Computed values

structurally rearranged, initially clean (001) face of monoclinic HfO2 that has adsorbed 2.8 HF molecules per square nanometer, reaction HF(g) → HF(surface, split or whole), 1.05 nm² surface cell by rev-vdW-DF2//r²SCAN+rVV10 (remark: not checked against measurements; a rebuilt layer, which a real surface needn't reach) → mean reaction energy between zero coverage and this coverage -2.26 eV, ΔEr averaged over the coverage interval starting at 0.9 nm⁻² and ending at this coverage -2.06 eV
N-adsorbed Cu(100) (θ = 7.9 N/nm², initially adsorbate-free surface), reaction NH3(g) → N(surface) + 3/2 H2(g), 1.01 nm² surface cell by rev-vdW-DF2//r²SCAN+rVV10 (remark: r2SCAN+rVV10 missed its lab check) → mean reaction energy between zero coverage and this coverage 1.20 eV
initially bare Si(100), with buckled dimers (p(2×2)), after adsorbing 3.4 Br per nm², reaction Br(g) → Br(surface), 1.18 nm² cell by rev-vdW-DF2//r²SCAN+rVV10 (remark: r2SCAN+rVV10 missed its lab check on metals) → mean reaction energy between zero coverage and this coverage -3.50 eV
initially bare Si0.5Ge0.5(100), with buckled dimers (p(2×2)), after adsorbing 13.1 F per nm², reaction F(g) → F(surface), 1.23 nm² cell by r²SCAN+rVV10 (remark: this method missed its lab check on metals; a rebuilt layer, which a real surface needn't reach; one random arrangement of the alloy) → mean reaction energy between zero coverage and this coverage -5.27 eV
initially bare Al(111), after adsorbing 3.6 O per nm², reaction H2O(g) → O(surface) + H2(g), 0.83 nm² cell by RPBE//r²SCAN+rVV10 (remark: r2SCAN+rVV10 missed its lab check) → mean reaction energy between zero coverage and this coverage -1.67 eV
β-Si3N4(0001) precovered with 6.0 F nm⁻² and 6.0 NH nm⁻², with a further 5.3 HF nm⁻² adsorbed, reaction HF(g) → HF(surface, split or whole), 1.50 nm² surface cell by (RPA+rSE)@PBEsol//r²SCAN+rVV10 (remark: not checked against measurements; a rebuilt layer, which a real surface needn't reach) → mean reaction energy between zero coverage and this coverage -0.98 eV
α-cristobalite SiO2(101) surface carrying 4.9 fluorine atoms per nm² on which 1.2 oxygen atoms per nm² have then been exchanged for 2 F apiece, reaction O(surface) + 2 HF(g) → 2 F(surface) + H2O(g), 1.63 nm² surface cell by RPBE//r²SCAN+rVV10 (remark: not checked against measurements) → mean reaction energy between zero coverage and this coverage -0.67 eV, ΔEr averaged over the coverage interval starting at 0.6 nm⁻² and ending at this coverage -0.71 eV